wurtzite ZnO (P63mc), N on O's site next to interstitial Li, charge 0, Cs symmetry
functional: PBEsol at r2SCAN's lattice
⟨d(N–Zn)⟩ over 4 Zn neighbors of the defect N: 1.940 angstrom
⟨d(Li–O)⟩ over 2 O neighbors of the defect Li: 1.914 angstrom